Simulation summary

compound	case	method	remark	harmonic frequency ω [1/cm]
hydroxylated α-cristobalite SiO₂(101) (single silanols, 4.9 OH/nm²)	band of the symmetric In-O stretch of OH bonded to In (mixed with the bend of OH bonded to In and Si; one mode per cell) at the reacting site before the step In-O-H* + HfCl4 → In-O-HfCl3* + HCl (earlier: InMe3 binds at O-H and loses Me as CH4, then H2O replaces the grafted group's Me with OH, releasing CH4 (twice)), 1.6 nm² supercell	r²SCAN+rVV10	such values missed their lab check in r2SCAN+rVV10; less sure, as it couples to atoms that were held	535